r2SCAN run on α-stannous sulfide, -2% biaxial strain parallel to (100) finished: energy relative to the unstrained cell = 5.112 meV/atom, mean in-plane stress, positive in tension = -1.676 GPa
r2SCAN run on Mg2Cd4TeSSe4 (C2/m), -2.25% biaxial strain in the (001) plane finished: energy relative to the unstrained cell = 9.102 meV/atom, mean in-plane stress, positive in tension = -2.956 GPa
r2SCAN+D3(BJ) run on orthorhombic mercury monoxide, -1% biaxial strain parallel to (001) finished: energy relative to the unstrained cell = 0.875 meV/atom, mean in-plane stress, positive in tension = -0.866 GPa
MACE-MPA-0 (machine-learned potential) run on InAl2NP2 (I-4m2), -4.5% uniaxial strain along [001], other dimensions held finished: energy relative to the unstrained cell = 15.06 meV/atom, uniaxial stress, positive in tension = -6.091 GPa
LDA run on antiperovskite Sr3SnO (Pm-3m, cubic), +1.2% biaxial strain parallel to (001) finished: energy relative to the unstrained cell = 2.624 meV/atom, mean in-plane stress, positive in tension = 1.380 GPa
PET-OMat-S (machine-learned potential) run on trimanganese silicide (Mn3Si) (Fm-3m, cubic), uniaxial strain ε = -2.4% along [001] finished: energy relative to the unstrained cell = 5.245 meV/atom, uniaxial stress, positive in tension = -6.329 GPa
PET-MAD-S 1.6 (machine-learned potential) run on Rb2AuCuSe2 (C2/m, monoclinic), uniaxial [100] strain of +2%, laterally clamped finished: energy relative to the unstrained cell = 1.402 meV/atom, uniaxial stress, positive in tension = 0.633 GPa
CHGNet 0.3.0 (machine-learned potential) run on MgZnPbSnS4 (P2/m, monoclinic), uniaxial strain ε = +1.2% along [010] finished: energy relative to the unstrained cell = 0.307 meV/atom, uniaxial stress, positive in tension = 0.360 GPa
r2SCAN+D3(BJ) run on zinc-blende magnesium selenide (F-43m, cubic), +3% biaxial (001) strain at constant perpendicular cell length finished: energy relative to the unstrained cell = 14.96 meV/atom, mean in-plane stress, positive in tension = 2.914 GPa
rVV10 run on selenious anhydride (SeO2) (Pmc21, orthorhombic), uniaxial strain ε = +1% along [010] (remark: doubtful: it relaxed to a cell whose proportions differ from the given one's by over 8%) finished: energy relative to the unstrained cell = 0.087 meV/atom, uniaxial stress, positive in tension = 0.207 GPa
GFN1-xTB (tight binding) run on PtS (P42/mmc), +2.25% shear strain between [110] and [001] (remark: doubtful: it relaxed to a cell whose proportions differ from the given one's by over 8%) finished: energy relative to the unstrained cell = 0.519 meV/atom, shear stress = 0.389 GPa
r2SCAN run on In2Ga2AsP2Sb (P2, monoclinic), -1% biaxial strain parallel to (100) finished: energy relative to the unstrained cell = 1.627 meV/atom, mean in-plane stress, positive in tension = -1.030 GPa
MACE-MPA-0 (machine-learned potential) run on scheelite yttrium orthoniobate, uniaxial strain ε = +1.5% along [001] finished: energy relative to the unstrained cell = 1.355 meV/atom, uniaxial stress, positive in tension = 2.218 GPa
LDA run on Ca2LaNbO6 (R3, rhombohedral), +2% biaxial strain parallel to (0001) finished: energy relative to the unstrained cell = 8.655 meV/atom, mean in-plane stress, positive in tension = 5.089 GPa
r2SCAN run on Al3NPAs (Imm2, orthorhombic), uniaxial strain ε = +0.5% along [010] finished: energy relative to the unstrained cell = 0.203 meV/atom, uniaxial stress, positive in tension = 0.774 GPa
PBEsol run on MgScNO (P4/mmm), +2.4% uniaxial strain along [001] finished: energy relative to the unstrained cell = 5.006 meV/atom, uniaxial stress, positive in tension = 6.385 GPa
MACE-MPA-0 (machine-learned potential) run on C (Fd-3m), +2.4% uniaxial strain along [111], other dimensions held finished: energy relative to the unstrained cell = 10.14 meV/atom, uniaxial stress, positive in tension = 23.29 GPa
PET-OMat-S (machine-learned potential) run on Sr2AlAsO6 (Fm-3m, cubic), uniaxial [111] strain of +2%, laterally clamped finished: energy relative to the unstrained cell = 4.826 meV/atom, uniaxial stress, positive in tension = 6.806 GPa
PET-OMat-S+D3(BJ) (machine-learned potential) run on ordered Sc0.5Ga0.5N (R-3m, rhombohedral), uniaxial strain ε = +2% along [0001] finished: energy relative to the unstrained cell = 4.544 meV/atom, uniaxial stress, positive in tension = 7.032 GPa
r2SCAN run on ordered MgSe0.5Te0.5 (R3m, rhombohedral), -3.6% biaxial (0001) strain at constant perpendicular cell length finished: energy relative to the unstrained cell = 26.01 meV/atom, mean in-plane stress, positive in tension = -4.153 GPa
PBEsol run on Sr2PtH4 (I4/mmm, tetragonal), +2% biaxial strain parallel to (001) finished: energy relative to the unstrained cell = 3.124 meV/atom, mean in-plane stress, positive in tension = 1.859 GPa
B3LYP run on beta-plumbic oxide (P42/mnm, tetragonal), +1% biaxial strain parallel to (110) finished: energy relative to the unstrained cell = 2.704 meV/atom, mean in-plane stress, positive in tension = 2.964 GPa
r2SCAN run on rhombohedral perovskite BiAlO3, +0.8% biaxial strain parallel to (11-20) finished: energy relative to the unstrained cell = 1.192 meV/atom, mean in-plane stress, positive in tension = 2.118 GPa
PET-MAD-S 1.6 (machine-learned potential) run on MgWS4 (P2/c, monoclinic), -1.5% biaxial strain parallel to (100) finished: energy relative to the unstrained cell = 3.414 meV/atom, mean in-plane stress, positive in tension = -1.878 GPa